First-principles data

According to r2SCAN, Y2SbTe in R-3m, rhombohedral has a phonon-limited basal-plane resistivity at room temperature of 21.59 uOhm cm, a c-axis resistivity due to electron-phonon scattering at room temperature of 24.14 uOhm cm, a λe-ph of 0.298 and an electron mean free path (EMFP) at room temperature of 8.738 nm. At the r2SCAN level, RhCu in P4/nmm shows a phonon-limited basal-plane resistivity at room temperature of 12.71 uOhm cm, a c-axis resistivity due to electron-phonon scattering at room temperature of 16.59 uOhm cm, a λe-ph of 0.309 and an electron mean free path (EMFP) at room temperature of 7.034 nm. According to r2SCAN, Ti3N in P6322 (remark: doubtful) has a phonon-limited basal-plane resistivity at room temperature of 158.5 uOhm cm, a c-axis resistivity due to electron-phonon scattering at room temperature of 47.66 uOhm cm, a λe-ph of 0.255 and an electron mean free path (EMFP) at room temperature of 4.552 nm. At the r2SCAN level, Ti2ZnGa3 in R-3m, rhombohedral shows a phonon-limited basal-plane resistivity at room temperature of 29.41 uOhm cm, a c-axis resistivity due to electron-phonon scattering at room temperature of 34.01 uOhm cm, a λe-ph of 0.182 and an electron mean free path (EMFP) at room temperature of 6.633 nm. At the r2SCAN level, MgPd5P in P4/mmm shows a phonon-limited basal-plane resistivity at room temperature of 12.74 uOhm cm, a c-axis resistivity due to electron-phonon scattering at room temperature of 8.718 uOhm cm, a λe-ph of 0.172 and an electron mean free path (EMFP) at room temperature of 18.12 nm. At the r2SCAN level, HfPd2P2 in P-3m1, trigonal shows a phonon-limited basal-plane resistivity at room temperature of 25.30 uOhm cm, a c-axis resistivity due to electron-phonon scattering at room temperature of 24.12 uOhm cm, a λe-ph of 0.674 and an electron mean free path (EMFP) at room temperature of 3.869 nm. According to r2SCAN, ZrTi2Ag in P4/mmm, tetragonal has a phonon-limited basal-plane resistivity at room temperature of 41.50 uOhm cm, a c-axis resistivity due to electron-phonon scattering at room temperature of 61.15 uOhm cm, a λe-ph of 0.369 and an electron mean free path (EMFP) at room temperature of 3.853 nm. At the PBEsol level, Hf2Al in P6_3/mmc, hexagonal (in the Nb2Al lattice) shows a phonon-limited basal-plane resistivity at room temperature of 42.16 uOhm cm, a c-axis resistivity due to electron-phonon scattering at room temperature of 24.72 uOhm cm, a λe-ph of 0.623 and an electron mean free path (EMFP) at room temperature of 3.322 nm. According to r2SCAN, ZrPdGe2 in P4/nmm, tetragonal has a phonon-limited basal-plane resistivity at room temperature of 36.32 uOhm cm, a c-axis resistivity due to electron-phonon scattering at room temperature of 58.17 uOhm cm, a λe-ph of 0.449 and an electron mean free path (EMFP) at room temperature of 5.001 nm. According to PBEsol, TiTaZn4 in P4/mmm, tetragonal (in the TiVZn4 lattice) has a phonon-limited basal-plane resistivity at room temperature of 8.023 uOhm cm, a c-axis resistivity due to electron-phonon scattering at room temperature of 22.50 uOhm cm, a λe-ph of 0.282 and an electron mean free path (EMFP) at room temperature of 12.16 nm. According to r2SCAN, TiAu3 in I4/mmm, tetragonal has a phonon-limited basal-plane resistivity at room temperature of 35.02 uOhm cm, a c-axis resistivity due to electron-phonon scattering at room temperature of 48.89 uOhm cm, a λe-ph of 0.578 and an electron mean free path (EMFP) at room temperature of 3.336 nm. At the r2SCAN level, MgYZr2C in P4/mmm, tetragonal shows a phonon-limited basal-plane resistivity at room temperature of 50.58 uOhm cm, a c-axis resistivity due to electron-phonon scattering at room temperature of 38.89 uOhm cm, a λe-ph of 0.384 and an electron mean free path (EMFP) at room temperature of 4.615 nm.